First-principles data

Task: estimate the PBEsol result for rhombohedral NaN3 (ε_[0001] = +3%, uniaxial).
Answer: mean electron mass 1.47 electron masses